1. Ag2CuSbTe4 in I-42m, no. 121, +2% strain along the [100] axis, no transverse cell relaxation: PET-OMAD-S (machine-learned potential) frequency of the lowest Γ-point optical mode (negative values denote imaginary frequencies) 32.01 cm⁻¹
2. GaBiO4 in Cmmm, no. 65, shear strain of +2.25% between the [100] and [001] directions: DFT (LDA) (remark: doubtful) frequency of the lowest Γ-point optical mode (negative values denote imaginary frequencies) 25.32 cm⁻¹
3. In2Al3P4Sb in R3m, no. 160, +1% biaxial strain parallel to (11-20): DFT-HSE06 frequency of the lowest Γ-point optical mode (negative values denote imaginary frequencies) 44.57 cm⁻¹
4. Cs2ZrCl6 (cesium zirconium chloride) in P-3m1, no. 164, +1.5% uniaxial deformation along [1-100]: DFT-HSE06 frequency of the lowest Γ-point optical mode (negative values denote imaginary frequencies) 34.64 cm⁻¹
5. Ta3PtN in Pm-3m, no. 221, in the V3PtN lattice: BEEF-vdW frequency of the lowest Γ-point optical mode (negative values denote imaginary frequencies) 151.0 cm⁻¹
6. CuInPbTe3Se in P1, no. 1: DFT-PBEsol frequency of the lowest Γ-point optical mode (negative values denote imaginary frequencies) 37.06 cm⁻¹
7. Cu2Ga2Se3Te in C2, no. 5, shear strain of +3.6% between the [100] and [010] directions: SevenNet-l3i5 (machine-learned potential) frequency of the lowest Γ-point optical mode (negative values denote imaginary frequencies) 57.94 cm⁻¹
8. orthorhombic copper germanate, -1% biaxial strain parallel to (001): rVV10 (remark: not the ground state) frequency of the lowest Γ-point optical mode (negative values denote imaginary frequencies) 60.47 cm⁻¹
9. MgHg3S4 in P3m1, no. 156, shear strain of +6.75% between the [1-100] and [0001] directions: MACE-MPA-0 (machine-learned potential) frequency of the lowest Γ-point optical mode (negative values denote imaginary frequencies) 22.55 cm⁻¹
10. Pd2CuSn4 in R-3m, no. 166, +1.6% (10-10) biaxial strain, out-of-plane dimension fixed: DFT-PBEsol frequency of the lowest Γ-point optical mode (negative values denote imaginary frequencies) 49.18 cm⁻¹
11. SnC2N2Se2 in P-1, no. 2, in the SnC2N2S2 lattice: r2SCAN+rVV10 frequency of the lowest Γ-point optical mode (negative values denote imaginary frequencies) 41.39 cm⁻¹
12. RhIr2Al3 in P4/mmm, no. 123: PET-OMat-S (machine-learned potential) frequency of the lowest Γ-point optical mode (negative values denote imaginary frequencies) 90.33 cm⁻¹
13. Cu2CaGeTe4 in I-42m: DFT-HSE06 frequency of the lowest Γ-point optical mode (negative values denote imaginary frequencies) 29.25 cm⁻¹
14. MgGeP2 in I-42d, -2% biaxial strain in the (100) plane: DFT-HSE06 frequency of the lowest Γ-point optical mode (negative values denote imaginary frequencies) 110.4 cm⁻¹
15. Mn2RuC6As6 in P-31m, no. 162: DFT-HSE06 frequency of the lowest Γ-point optical mode (negative values denote imaginary frequencies) 32.36 cm⁻¹
16. BaCaLa2Ir in P4/mmm, no. 123: DFT-PBEsol frequency of the lowest Γ-point optical mode (negative values denote imaginary frequencies) 41.03 cm⁻¹